First-principles data

## In3P2As (Imm2), (010) facet, 12.6 Å thick
PBEsol results
surface energy γ: 0.68 J m⁻²

## PbSi4Ge5 (Cm), neutral Ge vacancy (site 4 of 5), 30 atoms/cell
PBEsol results
density of states within about 0.4 eV of the Fermi energy: 0.219 states/eV per atom